First-principles data

Crystal; Space group; Method; Compression modulus [GPa]
orthorhombic ordered Sc0.4Ga0.4In0.2N; Immm, #71; PBE0; 217